Compound & Symmetry & Case & Theory & Remark & Result \\
\hline
AlN(0001), with NH2 on three in four of the top Al atoms and NH3 on the rest & - & reaction N-H* + Hf(OiPr)4 → N-Hf(OiPr)3* + iPrOH (Hf(OiPr)4 = tetraisopropoxohafnium), 1.00 nm² cell, gas at 10 Pa & transition-state theory on ωB97M-V//r2SCAN+rVV10 & r2SCAN+rVV10 missed its lab check on sticking probabilities; a lower path may exist; crowded by its periodic images; the polar slab has an unscreened field & log10 of the net rate per site in s⁻¹, ignoring competing reactions (150 °C) 0.8; log10 of the net rate per site in s⁻¹, ignoring competing reactions (250 °C) 0.3; log10 of the net rate per site in s⁻¹, ignoring competing reactions (350 °C) -0.6; log10 of the net rate per site in s⁻¹, ignoring competing reactions (450 °C) -1.3 \\
bare Ru(0001) versus β-Si3N4(0001) with 6.0 OH and 6.0 NH per nm² & - & initial uptake of tricarbonyl(trimethylenemethane)ruthenium after the inhibitor aniline (100 Pa; a full layer wherever it stays), precursor at 10 Pa & transition-state theory on optB88-vdW//r2SCAN+rVV10 (no better than guessing on published processes) & r2SCAN+rVV10 missed its lab check on sticking probabilities; first steps on ideal surfaces, not a film's selectivity; the limits are for a further step that takes 1 s or no time; the slab has a lower form; this approach missed its lab check on selectivity; uptake on Ru(0001) may be too high; uptake on hydroxylated Si3N4 may be too low & lower limit of log10 of the uptake rate on Ru(0001) over that on hydroxylated Si3N4 (250 °C) 11.2; lower limit of log10 of the uptake rate on Ru(0001) over that on hydroxylated Si3N4 (350 °C) 10.2; upper limit of log10 of the uptake rate on Ru(0001) over that on hydroxylated Si3N4 (250 °C) 12.5; upper limit of log10 of the uptake rate on Ru(0001) over that on hydroxylated Si3N4 (350 °C) 12.3 \\
binding of neutral C$_6$H$_6$O$_2$ to [WO$_2$(OH)$_2$(H$_2$O)$_2$] in water yielding [WO(C$_6$H$_4$O$_2$)(OH)$_2$(H$_2$O)] and 2 H$_2$O & - & ligand, in any protonation state: catecholate & DLPNO-CCSD(T)/CBS//B3LYP-D4 plus ωB97M-V/SMD solvation with no outer waters & not checked against measurements, and ωB97M-V/SMD's mean absolute error on binding constants is 8.1 log units & log10 of the equilibrium constant at 25 °C 1.9 \\
layered hexagonal (held flat) Al0.83Sc0.17N with Gd on 2.08% of the cation sites & - & stress-free, one quasi-random Al39Sc8GdN48 cell & r2SCAN & the same calculation in HSE06 missed its lab check; 4f levels left out & calculated band gap (counting any defect levels) 2.56 eV \\
tetragonal (P4mm) PbTiO$_3$(001) sandwiched between SrO-terminated SrRuO$_3$(001) electrodes under short-circuit conditions & - & thickness 17 cation planes, terminated by TiO$_2$, SrRuO$_3$ in the cubic perovskite structure strained to match the ferroelectric, abrupt junctions, single-domain state & PBEsol on r2SCAN+rVV10 geometries & the same calculation in r2SCAN+rVV10 missed its lab check; sensitive to spin; carriers spilled into the film in r2SCAN+rVV10, so barriers and fields reflect a pinned band edge, not the interface; includes any change in the interface's bonding & change in the electron barrier on polarization switching (pointing away from the electrode minus toward it) 1.28 eV \\
reaction Ru(C6H6)(chd)(g) + Al(CH3)3(g) + 3/14 H2(g) → RuAl(s) + chd(g) + 8/7 C6H6(g) + 15/7 CH4(g) & - & chd: 1,3-cyclohexadiene & rev-vdW-DF2 & this method missed its lab check, putting depositions too far uphill & electronic reaction energy -3.21 eV; reaction free energy with each gas at 1 bar (200 °C) -4.21 eV; reaction free energy with each gas at 1 bar (300 °C) -4.43 eV; reaction free energy with each gas at 1 bar (400 °C) -4.63 eV \\
MoSi2 & - & step along [1-11] on the (110) surface, C11b structure, unreconstructed, one layer high, from the vicinal (4 3 -1) surface with terraces 13.7 Å wide, second lowest-energy edge termination in PBEsol at midway chemical potentials, whose least coordinated atom is Si with 5 neighbours, with 1 more Si atom per period than the crystal and its terraces would have, mean over the Mo atoms with 8 neighbours within 3.13 Å & PBEsol & - & outward displacement from the bulk site (normal to the vicinal surface) -0.11 Å; mean change in its bond lengths from the bulk -1.2 %; centre of its occupied d states (relative to the Fermi level) -2.38 eV \\
NiSi (nickel monosilicide) & Pnma & substrate-free layer, 1.17 nm thick, parallel to the (010) plane, slab of 7 atomic layers, ordered H adlayer (3.5 atoms/nm²) on the top surface, 300 K, transport along [001] & PBEsol on rescaled r2SCAN geometries & not checked against measurements & ballistic conductance per width (Fermi level shifted by -0.2 eV) 5.39 G₀/nm; ballistic conductance per width (Fermi level shifted by -0.1 eV) 5.60 G₀/nm; ballistic conductance per width (Fermi level shifted by +0.1 eV) 5.68 G₀/nm; ballistic conductance per width (Fermi level shifted by +0.2 eV) 4.99 G₀/nm \\
sinoite (disilicon dinitride oxide) & - & point defect Cu$_\text{Si}$, charge -1, spin 1, about C1 symmetry, nucleus: N with 2 Si at 1.69 Å and 1 Cu at 1.89 Å, 1.89 Å from the atom with the most spin & HSE06 & - & principal ¹⁴N hyperfine value (smallest in size) 14.1 MHz; principal ¹⁴N hyperfine value (middle in size) 18.2 MHz; principal ¹⁴N hyperfine value (largest in size) 35.2 MHz; core-polarization part of the isotropic ¹⁴N hyperfine coupling -7.62 MHz \\
single gas-phase pair of neutral Ar and Hf atoms & - & collision: head-on, energy: CM frame, electronic state: lowest found & scalar-relativistic PBE0 & not checked against measurements; lacks spin-orbit coupling, which matters here & distance of closest approach (at 1 eV) 2.350 Å; distance of closest approach (at 3 eV) 2.021 Å; distance of closest approach (at 10 eV) 1.693 Å; distance of closest approach (at 30 eV) 1.397 Å; distance of closest approach (at 100 eV) 1.085 Å \\
reaction Mo(N(CH3)2)2(NH2)* → Mo(N(CH3)2)2* + NH2* on Mo/N-terminated β-Mo2N(001) & - & - & harmonic transition-state theory on rev-vdW-DF2 & this method missed its lab check on barriers & log10 of the forward rate constant in s⁻¹ (200 °C) 4.6; log10 of the forward rate constant in s⁻¹ (300 °C) 5.8; log10 of the forward rate constant in s⁻¹ (400 °C) 6.7; log10 of the backward rate constant in s⁻¹ (300 °C, per site at unit coverages) 5.6 \\
amorphous gallium-zinc oxide (5:1 Ga:Zn) & - & O atom (bonded to 2 Ga and 1 Zn at 1.84 to 2.03 Å) (the lower in coupling of 2 such), defect-free, melt-quenched sample 2 & HSE06 on r2SCAN geometries & such values missed their lab check; a learned potential made the glass; the sign means little, as η is near 1 & quadrupole coupling C_Q of ¹⁷O -5.43 MHz \\
bare rhodium(111) & - & aniline adsorbed, simulation cell cross-section 0.99 nm² & r2SCAN+rVV10 & r2SCAN+rVV10's magnetism here may be an artefact & shortest distance from the molecule's C to the surface's Rh 2.13 Å; shortest distance from the molecule's N to the surface's Rh 2.18 Å; elongation of the molecule's most stretched C-C bond on adsorption 6 %; net Bader charge of the adsorbed molecule -0.12 e \\
parkerite (Ni$_3$Bi$_2$S$_2$) & - & structure relaxed with r2SCAN, axes chosen so that a > b > c & PBEsol & - & mean Fermi velocity 5.69 ×10⁵ m/s \\
gaseous SiEt(OMe)2⁺ & - & singlet, cation of: ethyldimethoxosilicon & ωB97X-D3(BJ) & - & Si-C distance (center to ligand) 1.823 Å; Si-O distance (center to ligand) 1.565 Å; smallest C-Si-O angle 118 degrees; largest C-Si-O angle 119 degrees; O-Si-O angle 123 degrees \\
an O vacancy holding one H in amorphous In-Ga-Zn oxide (In:Ga:Zn = 2:3:1) & - & mean over sites & DD-PBE0 + transition-state theory with r2SCAN prefactors & a learned potential made the glass; not checked against measurements; in r2SCAN it would probably ionise first at some sites & log10 of the lowest-barrier hop's rate per second (charge +1, from H on metal to a hydroxyl, at 100 °C) -3.8; log10 of the lowest-barrier hop's rate per second (charge +1, from H on metal to a hydroxyl, at 250 °C) 1.0; log10 of the lowest-barrier hop's rate per second (charge +1, from H on metal to a hydroxyl, at 400 °C) 3.7 \\
CH$_2$NH$_2$ on Al/Sc-terminated Al$_3$Sc(111) & - & - & r2SCAN+rVV10//rev-vdW-DF2 & the same calculation in rev-vdW-DF2 missed its lab check & formation energy (against CH4(g), NH3(g) and H2(g)) 0.51 eV \\
β-Si3N4(0001) with 6.0 OH and 6.0 NH per nm² & - & reaction O-H* + Hf(NMe2)4 → O-Hf(NMe2)3* + HNMe2 (Hf(NMe2)4 = tetrakis(dimethylamido)hafnium) at a full inhibitor layer of bis(dimethylamino)dimethylsilane (bound by SiMe2(NMe2)2 + H* → SiC4H12N* + C2H7N; 2.0 per nm²), less one molecule per cell,, 1.50 nm² cell, gas at 10 Pa & transition-state theory on rev-vdW-DF2//r2SCAN+rVV10 & not checked against measurements; an unconfirmed saddle; the separated products may be too high; the slab has a lower form; with estimated vibrations & log10 of the net rate per site in s⁻¹, ignoring competing reactions (150 °C) 4.1; log10 of the net rate per site in s⁻¹, ignoring competing reactions (250 °C) 4.1; log10 of the net rate per site in s⁻¹, ignoring competing reactions (350 °C) 3.6 \\
Cu3Au & Pm-3m & slip by 1/6[11-2] on (111), between atomic planes 2.09 Å apart, under 3% compressive strain along the plane's normal, counting the work against that constant stress & LDA on r2SCAN geometries & not checked against measurements & unstable stacking fault energy (relaxed only along the normal) 274 mJ/m²; fault energy after the whole slip (relaxed only along the normal) 226 mJ/m² \\
bare ruthenium(0001) & - & reaction HfCl4 → HfCl3* + Cl* at a full inhibitor layer of (dimethylamino)trimethylsilane (bound by SiMe3(NMe2) → SiC5H14N* + ½ H2; 1.9 per nm²), simulation cell cross-section 1.57 nm² & r2SCAN+rVV10 & the inhibitors move aside, over an unknown barrier & Bader charge of the reacting Hf atom at the transition state 2.10 e; Bader charge of the reacting Cl atom at the transition state -0.60 e \\
gas-phase reaction Mo(MeCp)(CO)2(NO) + NH3 → Mo(NH2)(CO)2(NO) + MeCpH & - & - & r2SCAN-D4//PBE0-D3(BJ) & not checked against measurements & reaction enthalpy at 298 K 193.4 kJ/mol \\
gas-phase reaction Hf(CH3O)3Cp + Si(OH)(CH3)(OSiH3)2 → Hf(OSi(CH3)(OSiH3)2)(CH3O)2Cp + CH3OH & - & second reactant: a molecular model of a silanol beside a methyl; surface modeled: a low-k organosilicate & transition-state theory with Eckart tunneling on PW6B95-D3(BJ)//ωB97X-D3(BJ) & not checked against measurements; overstated, as the saddle lies below the reactants & log10 of the rate constant in cm³ molecule⁻¹ s⁻¹ (100 °C, high-pressure limit) -12.9; log10 of the rate constant in cm³ molecule⁻¹ s⁻¹ (200 °C, high-pressure limit) -14.1; log10 of the rate constant in cm³ molecule⁻¹ s⁻¹ (300 °C, high-pressure limit) -14.9; log10 of the rate constant in cm³ molecule⁻¹ s⁻¹ (400 °C, high-pressure limit) -15.4 \\
amorphous Ga2O3 & - & Ga atom (with a share of the trapped electrons; neighbours O at 1.95, 1.95, 2.04 and 2.05 Å; nearest metal Ga at 2.42 Å; 2.61 Å from the defect) at interstitial H (charge -1; as a hydroxyl; nearest metals Ga at 2.6 Å, Ga at 2.6 Å, Ga at 2.8 Å, Ga at 2.9 Å and Ga at 3.1 Å) & HSE06 on r2SCAN geometries & such values missed their lab check; a learned potential made the glass; metals trap two of the electrons, and in HSE06 such forms are almost never as stable as charge +1; includes a lasting rearrangement of the glass; the sign means little, as η is near 1 & quadrupole coupling C_Q of ⁷¹Ga -21.9 MHz; field-gradient asymmetry η 0.97 \\
the gas-phase reaction AlH3(CO) → AlH3 + CO & - & - & ωB97M-V//PBE0-D3(BJ) & this method missed its lab check & bond dissociation enthalpy at 298 K 40.8 kJ/mol; Gibbs energy of reaction at 298 K and 1 bar 5 kJ/mol; Gibbs energy of reaction at 500 K and 1 bar -20 kJ/mol; Gibbs energy of reaction at 700 K and 1 bar -43 kJ/mol \\